AuLiH2S2 (Pm), at 6 GPa
functional: PBEsol
directionally averaged hole effective mass (harmonic mean): 0.289 m₀

Zr2Sn3S2Se8 (P3m1)
functional: r2SCAN+D3(BJ)
directionally averaged hole effective mass (harmonic mean): 0.306 m₀